Q: What does rev-vdW-DF2 give for solid In2(C2H6NO)2(Et)4 (C2H6NO has SMILES NCC[O-]) (molecular crystal, SG P21/c, 2 f.u./primitive cell, hypothetical packing modeled on the Al analog)?
A: The ρ is 1.694 g/cm³, the unique-axis cell parameter is 10.194 angstrom and the lowest Γ-point optical phonon wavenumber is 7 1/cm.

Task: estimate the r2SCAN+rVV10 result for La,Cl-codoped t-Hf0.5Zr0.5O2 (P42/nmc) with 6.25% La on the cation sublattice and 3.12% Cl on the anion sublattice (zero stress, one Hf15Zr15La2O62Cl2 special quasirandom structure (SQS)) (remark: the tetragonal cell is distorted, and is tetragonal only on average).
Answer: mass density 7.987 g/cm³ and effective polar vibrational mode frequency 245 1/cm